DFT results

- Cu2NiZn (P4/mmm, No. 123): DFT (LDA) lowest optical phonon at the zone centre (negative if imaginary) 186.1 cm⁻¹
- Al2CuPt (P4mm, No. 99): MACE-MPA-0 (machine-learned potential) lowest optical phonon at the zone centre (negative if imaginary) 95.59 cm⁻¹
- ordered Al0.75In0.25As (P-43m, No. 215): PET-MAD-S 1.6 (machine-learned potential) lowest optical phonon at the zone centre (negative if imaginary) 73.45 cm⁻¹
- AgLuNb4O12 (P-1, No. 2): PET-MAD-S 1.6 (machine-learned potential) lowest optical phonon at the zone centre (negative if imaginary) 38.69 cm⁻¹
- ordered CuGa0.5In0.5O2 (P-3m1, No. 164): MACE-MPA-0 (machine-learned potential) lowest optical phonon at the zone centre (negative if imaginary) 44.72 cm⁻¹
- FeRuTe4 (P2/m, No. 10), +1% [010] uniaxial strain: MACE-MPA-0 (machine-learned potential) lowest optical phonon at the zone centre (negative if imaginary) 91.79 cm⁻¹
- ordered Cd0.75Zn0.25S0.75Se0.25 (R3m, No. 160): PET-OMat-S+D3(BJ) (machine-learned potential) lowest optical phonon at the zone centre (negative if imaginary) 47.01 cm⁻¹
- zincblende GaP, +2% biaxial strain in (110), no Poisson relaxation: PET-OMAD-S (machine-learned potential) lowest optical phonon at the zone centre (negative if imaginary) 326.2 cm⁻¹
- BN, sheet, +0.75% biaxial strain in its plane: DFT-PBE lowest optical phonon at the zone centre (negative if imaginary) 802.7 cm⁻¹
- AgCu2Pt (R3m, No. 160): EAM (force field) lowest optical phonon at the zone centre (negative if imaginary) 54.88 cm⁻¹
- hcp Ir (P63/mmc): DFT-PBEsol lowest optical phonon at the zone centre (negative if imaginary) 126.1 cm⁻¹
- CuIr (P-6m2, No. 187), biaxially strained by +0.75% in the (0001) plane: DFT-PBEsol lowest optical phonon at the zone centre (negative if imaginary) 108.8 cm⁻¹
- Li2O6TiW (R3, No. 146): PET-OMat-S (machine-learned potential) lowest optical phonon at the zone centre (negative if imaginary) 151.6 cm⁻¹
- NiAl2 (Immm), -1.6% biaxial strain in the (001) plane: DFT-PBEsol lowest optical phonon at the zone centre (negative if imaginary) 215.4 cm⁻¹
- HfO2 (P42/mnm), on the lattice of TiO2: DFT (LDA) lowest optical phonon at the zone centre (negative if imaginary) -228.8 cm⁻¹, mean electronic relative permittivity 4.854, long-wavelength refractive index (mean over directions) 2.203, birefringence (extraordinary less ordinary index) 0.072 [experimental value: unstrained HfO2 (phase not stated): electronic permittivity 4 (from refractive index squared), refractive index 1.95 (infrared)]
- ordered AlAs0.5Sb0.5 (C222, No. 21): PET-OMat-S (machine-learned potential) lowest optical phonon at the zone centre (negative if imaginary) 70.86 cm⁻¹